DFT results

Mg4TaPN6 in Cm | rVV10 (remark: doubtful) | m_e*: 0.93 m0
SrCo3O4 in P4/mmm | DFT (PBEsol) | density of electronic states g(E) within roughly 0.4 eV on either side of the Fermi level: 1.022 states/eV per atom | spin polarization near E_F: -78.06 % | highest zone-center phonon frequency of the computed cell: 593.8 cm⁻¹ | highest spin magnetic moment among all atomic sites: 1.618 Bohr magnetons
In2Ga2PAs3 in P3m1 | hybrid DFT (HSE06) | cell volume per atom: 25.0 Å3/atom
RbPbIrH6 in P3m1 | DFT (PBEsol) (remark: without LO-TO splitting) | highest phonon wavenumber at q = 0 (without LO–TO splitting): 2027 cm⁻¹
Mg3HgO4 in C2/m | DFT (r2SCAN) | min. optical phonon freq. at Γ (imag. as negative): 87.21 cm⁻¹ | directionally averaged lattice thermal conductivity κ_L at 300 K: 3.912 W/(m K) | mean phonon thermal conductivity κ_ph at 300 K, excluding phonon-isotope scattering: 3.943 W/(m K)
Nb5Cr in Cmmm | MACE-MPA-0 (machine-learned potential) | min. optical phonon freq. at Γ (imag. as negative): 112.1 cm⁻¹
Y6Zn3AlGa2 in Immm, +3.6% uniaxial strain along [001], other dimensions held | DFT (PBEsol) | computed VBM–CBM gap: 0.00 eV
AgCuCdGeS4 in I-4 | rSCAN | heat of formation: -0.49 eV/atom
BAl4As4Sb in I-4m2, +1.5% shear strain between [100] and [001] | DFT (r2SCAN) | elastic strain energy: 0.852 meV atom⁻¹ | shearing stress (τ): 0.821 GPa
TiRuAl5 in P4/mmm | PET-OMAD-S (machine-learned potential) | bulk elastic modulus: 113 GPa
PbMg4Te2SSe2 in Cm | PET-OMAD-S (machine-learned potential) | VRH shear modulus G: 31.20 GPa | aggregate Young's modulus Y (VRH): 78.14 GPa | highest zone-center phonon frequency of the computed cell: 247.8 cm⁻¹ | alloy formation enthalpy from the C2/m parent compounds PbMg4S3Se2 and PbMg4Te3Se2: 24.24 meV atom⁻¹ | Poisson's ratio (Voigt–Reuss–Hill average): 0.252 | aggregate compressional wave velocity V_P: 4.210 km s⁻¹
TaNb in P2_1/m | hybrid DFT (HSE06) | computed VBM–CBM gap: 0.00 eV